The (110) surface of Cs2RbBiF6 [Fm-3m] (ending in 2 F over Cs2RbBiF2, from the bulk band edges) was studied in DFT-r2SCAN, where its electron affinity equals 0.42 eV.
Within DFT-HSE06, the (101) surface plane of tantalum cobalt aluminum antimonide (Ta$_2$Co$_2$AlSb) [I$\bar{4}$2d] (terminated by half a layer of Co, with TaSb, Co and TaAl beneath, from the bulk band edges) is found to have an electron affinity of 3.40 eV.
The (10$\bar{1}$) surface plane of Ba$_2$SiSe$_4$ [P2$_1$/m] (Ba-terminated, with Se beneath, from the bulk band edges) was studied in r2SCAN+rVV10, where its electron affinity equals 1.59 eV.
Within DFT-r2SCAN, the (001) surface plane of sodium trihydrogen selenite (NaH$_3$Se$_2$O$_6$) [P2$_1$/c] (O-terminated, with HSe beneath, from the bulk band edges) is found to have an electron affinity of 1.84 eV.
The (111) surface plane of nickel gallium chromium selenide (NiGaCr$_4$Se$_8$) [F$\bar{4}$3m] (Ga-terminated, with 4 Se beneath, from the bulk band edges) was studied in DFT-r2SCAN, where its electron affinity equals 5.60 eV.
The (10-12) surface of YAl3Cl12 [P3112] (ending in Cl over Cl and 2 Cl, from the bulk band edges) was studied in r2SCAN+rVV10, where its electron affinity equals 3.68 eV.
The (010) surface plane of ordered Sc$_{0.25}$Al$_{0.75}$N [Cm] (ScAl$_3$N$_4$-terminated, with ScAl$_3$N$_4$ beneath, from the bulk band edges) was studied in DFT-HSE06, where its electron affinity equals 0.84 eV.
Within r2SCAN+rVV10, the (20$\bar{1}$) surface plane of ordered AgInTe$_{1.5}$S$_{0.5}$ [C2] (Te-terminated, with In beneath, from the bulk band edges) is found to have an electron affinity of 4.69 eV.
The (010) surface plane of gold vanadium sulfide (AuV$_2$S$_4$) [Imm2] (terminated by 2 S, with 2 V beneath, from the bulk band edges) was studied in DFT-HSE06, where its electron affinity equals 5.87 eV.
Within DFT-HSE06, the (11$\bar{1}$) surface plane of iron ruthenium oxide (FeRuO$_4$) [P2$_1$/c] (terminated by 0.25 O (out of O), with O beneath, from the bulk band edges) is found to have an electron affinity of 6.17 eV.
The (110) surface plane of sodium hexafluoroantimonate (NaSbF$_6$) [Fm$\bar{3}$m] (terminated by 2 F, with NaSbF$_2$ beneath, from the bulk band edges) was studied in DFT-r2SCAN, where its electron affinity equals 4.27 eV.
The (100) surface plane of TiGe$_2$O$_6$ [C2/c] (terminated by 2 O, with Ge beneath, from the bulk band edges) was studied in DFT-r2SCAN, where its electron affinity equals 4.53 eV.